Simulation summary

carbon oxysulfide (R3m, No. 160), under 3 GPa; HSE06+D3; calculated E$_g$^dir: 5.861 eV
Cd2SSe (P-4m2); PBEsol on HSE06 bands+SOC (remark: doubtful); orientation-averaged electron mobility at room temperature: 545.7 cm²/Vs; μ$_e$ in the basal plane at room temperature: 548.7 cm²/Vs; c-axis component of the electron mobility tensor at room temperature: 539.9 cm²/Vs; directionally averaged electron mobility in the plane of the applied strain at room temperature: 544.3 cm²/Vs; mobility of electrons along the normal to the strained plane at room temperature: 548.7 cm²/Vs; directionally averaged hole mobility at room temperature: 40.87 cm²/Vs
CaPbTi2O6 (Pmm2); r2SCAN; formation energy from the elements: -2.98 eV atom⁻¹
HfTi2AlB (P4/mmm); MS-B86bl; formation energy from the elements: -0.37 eV atom⁻¹
Heusler TiPd2Sn (Fm-3m); PBEsol; formation energy from the elements: -0.64 eV atom⁻¹
TaRu$_3$Al$_2$ (P4/mmm, No. 123); r2SCAN; density of states within about 0.4 eV of the Fermi energy: 0.375 states/eV per atom
Al$_2$Ga$_3$N$_4$P (Imm2, No. 44); r2SCAN+SOC; calculated band gap E$_g$: 0.50 eV
FeGe2 (I4/mcm), at 6 GPa; r2SCAN; magnetic moment: 0.48 μB per atom
NaLi$_2$TlI$_4$ (Cmmm, No. 65); r2SCAN (remark: doubtful: the cell and its end members may not have kept one structure); formation energy referenced to the Cmmm phases of Na$_3$TlI$_4$ and Li$_3$TlI$_4$: 25.74 meV/atom
Ti3VC2Si2 (P3m1); r2SCAN+rVV10; density of states within about 0.2 eV of the Fermi energy: 0.531 states/eV per atom
Zn5STe4 (R3m); r2SCAN-L; CBM effective mass: 0.15 mₑ
BiSbTe$_3$ (Pmn2$_1$, No. 31); r2SCAN+D3(BJ); directionally averaged hole effective mass (harmonic mean): 0.367 mₑ [experiment: BiSbTe3 (R-3m): hole mass 0.14 m_e (single crystal, cyclotron mass, p-type metallic sample, Shubnikov-de Haas oscillations)]
MoTa$_2$VC$_3$ (R3m, No. 160); LDA (remark: doubtful: it includes the strain energy of another functional's geometry); formation energy from the elements: -0.45 eV atom⁻¹
Rb$_2$CdZrO$_4$ (I$\bar{4}$, No. 82); PBEsol; lowest optical-branch frequency at the BZ center (negative for an imaginary mode): 59.37 cm^-1; mean electronic dielectric constant ε$_∞$: 3.338; orientationally averaged refractive index in the long-wavelength limit: 1.827; Δn (n$_e$ − n$_o$): -0.041
CaBiS3 (C2/m); PET-OMAD-S (machine-learned potential) (remark: without LO-TO splitting); highest phonon wavenumber at q = 0 (without LO–TO splitting): 382 cm^-1
Ga$_2$Al$_3$P$_3$As$_2$ (Imm2, No. 44), under 2 GPa; HSE06; calculated band gap E$_g$: 2.09 eV